{"formula": "rutile SnO₂", "case": "interstitial oxygen, charge +1, spin 1/2, about C1 symmetry, nucleus: O with 3 Sn at 2.05 to 2.10 Å, 2.67 Å from the atom with the most spin", "xc": "PBEsol on HSE06 geometries", "¹⁷O A_iso [MHz]": -3.76, "A_dip(¹⁷O) (A∥ = A_iso + 2A_dip) [MHz]": -2.85, "e²qQ/h for ¹⁷O [MHz]": 6.64, "net spin within the atom's Voronoi cell [electrons]": 0.017}
{"formula": "Ru(0001) (clean surface)", "case": "reaction HfCl4 → HfCl3* + Cl* at a full inhibitor layer of butylamine (bound by BuNH2 → C4H10N* + ½ H2; 2.5 per nm²), supercell area of 1.57 nm²", "xc": "r2SCAN+rVV10", "remark": "the inhibitors move aside, over an unknown barrier", "Hf–Cl distance of the forming or breaking bond in the activated complex [Å]": 3.42, "Hf–Ru distance of the forming or breaking bond in the activated complex [Å]": 2.95, "Cl–Ru distance of the forming or breaking bond in the activated complex [Å]": 2.45}
{"formula": "SiCl3F adsorbed on Si-terminated NbSi2(10-12)", "xc": "rev-vdW-DF2", "remark": "this method missed its lab check", "Ead (negative = bound) [eV]": -0.39, "formation energy ΔEf with respect to gaseous HF, SiH₄, HCl and H₂ [eV]": -4.03}
{"formula": "Si0.5Ge0.5(100)-(2×1), with one H on each dimer atom, after replacing 1.6 H per nm² by Cl", "case": "1.23 nm² cell", "xc": "r2SCAN+rVV10", "remark": "one random arrangement of the alloy", "mean Bader charge before modification of surface Si bonded to 1 Cl of the added atoms [e]": 0.91, "average Bader charge on surface Si atoms with 1 added Cl, after surface modification [e]": 0.89, "initial average length of the back bonds to germanium and silicon left intact by the modification, for surface silicon that binds 1 of the introduced chlorine atoms [Å]": 2.400, "mean bond length of the unbroken Si–Ge and Si–Si backbonds after surface modification (surface Si bound to 1 of the added Cl atoms) [Å]": 2.401}
{"formula": "amorphous InGaZnO4 (cooled at 270 K/ps)", "case": "Ga atom (bonded to 4 O; 3.35 Å from the defect) at an O vacancy (charge +2; the missing O was bonded to 2 In, 1 Ga and 1 Zn; nearest metals In at 2.3 Å, Zn at 2.5 Å, In at 3.0 Å, Ga at 3.3 Å and Ga at 3.4 Å)", "xc": "r2SCAN", "remark": "not checked against measurements; a learned potential made the glass; includes a lasting rearrangement of the glass; without the cell's charged background, about 0.2 eV higher per unit of positive charge; with the core hole its sign may differ", "initial-state ΔBE(Ga 1s) vs. the Ga mean in the defect-free film [eV]": 0.13, "Ga 1s binding energy shift without final-state effects, relative to the same atom in the absence of the defect [eV]": 0.04}
{"formula": "N-terminated rock-salt TiN(111) barrier layer of 7 atomic planes between fcc Al(111) leads", "case": "bottom electrode first and aligned with the top one, up to 3.7% strain, close-packed rows parallel", "xc": "r2SCAN", "remark": "an idealized interface", "interfacial interlayer distance at the upper TiN/Al interface [Å]": 1.05, "nearest-neighbor N-Al distance (shortest) across the upper TiN/Al interface [Å]": 1.97, "nearest-neighbor Ti-Al distance (shortest) across the upper TiN/Al interface [Å]": 2.97}
{"formula": "180° polarization domain wall on (101̄0) in wurtzite-structure Al₀.₆₆₇Gd₀.₃₃₃N", "case": "IDB* boundary (zigzag), random-alloy model with 216 sites, one configuration only", "xc": "r2SCAN+rVV10", "cell length a (monodomain) [Å]": 3.357, "c-axis lattice constant of the single-domain state [Å]": 5.209}
{"formula": "CO adsorbed on Si(110)-(1×1)-H with monolayer H termination of the top Si atoms", "case": "associative (non-dissociative) adsorption at 0.80 nm⁻²", "xc": "r2SCAN+rVV10", "shortest non-bonded adsorbate C to surface H distance [Å]": 2.95, "maximum change in C–O bond length upon adsorption [Å]": 0.000}